Calculations on the etch step CCl4(g) → CCl3 (on 1 Ru) + Cl (on 1 Ru), where the CCl3 is held only through its Cl, with no bond from its C to the surface (CCl4 breaking its C-Cl bond) on bare RuAl(110) (1.00 nm² cell) with r2SCAN+rVV10 (remark: r2SCAN+rVV10's magnetism here may be an artefact) yield a Cl-C distance at the transition state (a bond that the reaction breaks) of 2.47 Å and a lower bound on the transition state's imaginary frequency of 115 cm-1.
With r2SCAN+rVV10, we obtain for the etch step CH3Cl(g) → CH3 (on 1 Si) + Cl (on 1 Si) (CH3Cl breaking its C-Cl bond) on bare Si(100), with buckled dimers (p(2×2)) (1.18 nm² cell) a Cl-C distance at the transition state (a bond that the reaction breaks) of 2.08 Å and a lower bound on the transition state's imaginary frequency of 392 cm-1.